Simulation summary

[r2SCAN+rVV10] orthorhombic SnSbAs (space group #44): stiffness matrix element C11 = 131 GPa, stiffness matrix element C12 = 65.4 GPa, stiffness matrix element C13 = 15.1 GPa, stiffness matrix element C22 = 127 GPa, stiffness matrix element C23 = 15.2 GPa, stiffness matrix element C33 = 84.9 GPa
[r2SCAN] Zn13Ga3 (space group Amm2) (remark: elastically unstable): stiffness matrix element C11 = 241 GPa, stiffness matrix element C12 = 33.8 GPa, stiffness matrix element C13 = 39.2 GPa, stiffness matrix element C22 = 96.6 GPa, stiffness matrix element C23 = 64.4 GPa, stiffness matrix element C33 = 51.0 GPa
[r2SCAN] tetragonal LaPt3Ge (space group #107): stiffness matrix element C11 = 208 GPa, stiffness matrix element C12 = 120 GPa, stiffness matrix element C13 = 129 GPa, stiffness matrix element C33 = 240 GPa, stiffness matrix element C44 = 56.4 GPa, stiffness matrix element C66 = 58.1 GPa
[r2SCAN] orthorhombic Y3Pd3Al (space group #63): stiffness matrix element C44 = 40.5 GPa, stiffness matrix element C55 = 32.8 GPa, stiffness matrix element C66 = 24.2 GPa
[r2SCAN+U] trigonal CaMgNiF6 (space group #163): stiffness matrix element C11 = 142 GPa, stiffness matrix element C12 = 67.9 GPa, stiffness matrix element C13 = 65.2 GPa, stiffness matrix element C33 = 97.2 GPa, stiffness matrix element C44 = 49.9 GPa, stiffness matrix element C15 = 11.5 GPa
[r2SCAN] monoclinic Pb2VO2(SeO3)2Cl (space group #4): stiffness matrix element C44 = 25.8 GPa, stiffness matrix element C55 = 22.3 GPa, stiffness matrix element C66 = 29.3 GPa, stiffness matrix element C15 = 7.4 GPa, stiffness matrix element C25 = 3.5 GPa, stiffness matrix element C35 = 8.1 GPa
[r2SCAN] monoclinic Y3MgFe (space group #12): stiffness matrix element C11 = 85.2 GPa, stiffness matrix element C12 = 23.1 GPa, stiffness matrix element C13 = 26.9 GPa, stiffness matrix element C22 = 57.8 GPa, stiffness matrix element C23 = 29.8 GPa, stiffness matrix element C33 = 78.2 GPa
[r2SCAN] hexagonal GdCuPb (space group #194): stiffness matrix element C11 = 156 GPa, stiffness matrix element C12 = 58.1 GPa, stiffness matrix element C13 = 48.3 GPa, stiffness matrix element C33 = 77.2 GPa, stiffness matrix element C44 = 50.8 GPa
[r2SCAN] tetragonal Ba2Zn4SnGe3 (space group #115): stiffness matrix element C11 = 94.2 GPa, stiffness matrix element C12 = 41.9 GPa, stiffness matrix element C13 = 37.5 GPa, stiffness matrix element C33 = 104 GPa, stiffness matrix element C44 = 40.3 GPa, stiffness matrix element C66 = 40.1 GPa
[r2SCAN] triclinic magnesium pyrosulfate (MgS2O7) (space group #2): stiffness matrix element C45 = -9.7 GPa, stiffness matrix element C46 = -7.9 GPa, stiffness matrix element C56 = 7.7 GPa
[r2SCAN] cubic Sr3Ni4Sn4 (space group #217): stiffness matrix element C11 = 110 GPa, stiffness matrix element C12 = 50.8 GPa, stiffness matrix element C44 = 40.8 GPa
[r2SCAN] LaHfPt (space group P4/nmm): stiffness matrix element C11 = 147 GPa, stiffness matrix element C12 = 61.8 GPa, stiffness matrix element C13 = 74.7 GPa, stiffness matrix element C33 = 153 GPa, stiffness matrix element C44 = 14.4 GPa, stiffness matrix element C66 = 41.5 GPa
[r2SCAN] orthorhombic CsHgAlF6 (space group #74): stiffness matrix element C11 = 63.1 GPa, stiffness matrix element C12 = 25.7 GPa, stiffness matrix element C13 = 30.3 GPa, stiffness matrix element C22 = 98.9 GPa, stiffness matrix element C23 = 22.2 GPa, stiffness matrix element C33 = 67.1 GPa
[r2SCAN] rhombohedral Y4N3S (space group #166): stiffness matrix element C11 = 276 GPa, stiffness matrix element C12 = 77.0 GPa, stiffness matrix element C13 = 76.8 GPa, stiffness matrix element C33 = 268 GPa, stiffness matrix element C44 = 107 GPa, stiffness matrix element C14 = -7.7 GPa
[r2SCAN] B-tantalum pentoxide: stiffness matrix element C44 = 132 GPa, stiffness matrix element C55 = 58.3 GPa, stiffness matrix element C66 = 66.2 GPa, stiffness matrix element C15 = -22.8 GPa, stiffness matrix element C25 = -27.9 GPa, stiffness matrix element C35 = -38.0 GPa
[r2SCAN+U] SrLaCrO4 (space group I4mm): stiffness matrix element C11 = 296 GPa, stiffness matrix element C12 = 67.8 GPa, stiffness matrix element C13 = 94.3 GPa, stiffness matrix element C33 = 300 GPa, stiffness matrix element C44 = 80.8 GPa, stiffness matrix element C66 = 76.3 GPa
[r2SCAN+rVV10] monoclinic Cs2Ag2Ni(SCN)6·2H2O (space group #14): stiffness matrix element C44 = 9.4 GPa, stiffness matrix element C55 = 6.7 GPa, stiffness matrix element C66 = 5.7 GPa, stiffness matrix element C15 = -2.3 GPa, stiffness matrix element C25 = -1.2 GPa, stiffness matrix element C35 = -4.5 GPa
[r2SCAN+rVV10] monoclinic La6Bi2Sb3Se (space group #12): stiffness matrix element C44 = 61.0 GPa, stiffness matrix element C55 = 27.5 GPa, stiffness matrix element C66 = 23.4 GPa, stiffness matrix element C15 = 17.3 GPa, stiffness matrix element C25 = -9.2 GPa, stiffness matrix element C35 = -7.9 GPa
[r2SCAN+rVV10] triclinic C6H15AgF6N3P (space group #2): stiffness matrix element C44 = 6.3 GPa, stiffness matrix element C55 = 10.1 GPa, stiffness matrix element C66 = 7.3 GPa, stiffness matrix element C14 = -1.4 GPa, stiffness matrix element C15 = 2.3 GPa, stiffness matrix element C16 = -0.1 GPa
[r2SCAN] monoclinic PbSn(PO4)2 (space group #14): stiffness matrix element C44 = 62.9 GPa, stiffness matrix element C55 = 42.8 GPa, stiffness matrix element C66 = 48.3 GPa, stiffness matrix element C15 = 9.0 GPa, stiffness matrix element C25 = 12.5 GPa, stiffness matrix element C35 = 15.4 GPa
[r2SCAN] TaMnNi6 (space group P4/mmm): stiffness matrix element C11 = 365 GPa, stiffness matrix element C12 = 92.6 GPa, stiffness matrix element C13 = 170 GPa, stiffness matrix element C33 = 300 GPa, stiffness matrix element C44 = 140 GPa, stiffness matrix element C66 = 63.7 GPa
[r2SCAN] orthorhombic Ca3Cu2Zn2Si4 (space group #71): stiffness matrix element C11 = 104 GPa, stiffness matrix element C12 = 29.1 GPa, stiffness matrix element C13 = 55.1 GPa, stiffness matrix element C22 = 171 GPa, stiffness matrix element C23 = 46.3 GPa, stiffness matrix element C33 = 146 GPa
[r2SCAN+U] Ca4Zn3FeSi8O24 (space group P1): stiffness matrix element C45 = 0.9 GPa, stiffness matrix element C46 = 0.8 GPa, stiffness matrix element C56 = 5.1 GPa
[r2SCAN] Rh4Si5 (space group P21/m): stiffness matrix element C44 = 96.2 GPa, stiffness matrix element C55 = 115 GPa, stiffness matrix element C66 = 112 GPa, stiffness matrix element C15 = -8.4 GPa, stiffness matrix element C25 = 4.7 GPa, stiffness matrix element C35 = -1.0 GPa
[r2SCAN+rVV10] monoclinic tin ditelluride (SnTe2) (space group #11): stiffness matrix element C44 = 26.7 GPa, stiffness matrix element C55 = 19.4 GPa, stiffness matrix element C66 = 20.4 GPa, stiffness matrix element C15 = 13.5 GPa, stiffness matrix element C25 = 9.2 GPa, stiffness matrix element C35 = -1.0 GPa
[r2SCAN] monoclinic Mg8Pd2Si (space group #12): stiffness matrix element C11 = 70.8 GPa, stiffness matrix element C12 = 36.0 GPa, stiffness matrix element C13 = 41.0 GPa, stiffness matrix element C22 = 114 GPa, stiffness matrix element C23 = 47.9 GPa, stiffness matrix element C33 = 94.6 GPa
[r2SCAN] rhombohedral Zr3TaN4 (space group #166): stiffness matrix element C11 = 484 GPa, stiffness matrix element C12 = 161 GPa, stiffness matrix element C13 = 202 GPa, stiffness matrix element C33 = 450 GPa, stiffness matrix element C44 = 202 GPa, stiffness matrix element C14 = -56.1 GPa
[r2SCAN+rVV10] orthorhombic In4SnTe7 (space group #31): stiffness matrix element C44 = 6.9 GPa, stiffness matrix element C55 = 7.0 GPa, stiffness matrix element C66 = 6.1 GPa
[r2SCAN] monoclinic Sr2Al2SiO7 (space group #4): stiffness matrix element C46 = 0.7 GPa
[r2SCAN] tetragonal Co2CuGa3 (space group #123): stiffness matrix element C11 = 219 GPa, stiffness matrix element C12 = 133 GPa, stiffness matrix element C13 = 136 GPa, stiffness matrix element C33 = 201 GPa, stiffness matrix element C44 = 95.5 GPa, stiffness matrix element C66 = 95.4 GPa
[r2SCAN+rVV10] C9H15CoNO7P2 (space group Cc): stiffness matrix element C11 = 61.8 GPa, stiffness matrix element C12 = 17.7 GPa, stiffness matrix element C13 = 26.7 GPa, stiffness matrix element C22 = 40.3 GPa, stiffness matrix element C23 = 11.1 GPa, stiffness matrix element C33 = 65.7 GPa
[r2SCAN] monoclinic AgGeF5 (space group #15): stiffness matrix element C44 = 14.2 GPa, stiffness matrix element C55 = 28.5 GPa, stiffness matrix element C66 = 3.4 GPa, stiffness matrix element C15 = 9.2 GPa, stiffness matrix element C25 = -2.7 GPa, stiffness matrix element C35 = 14.0 GPa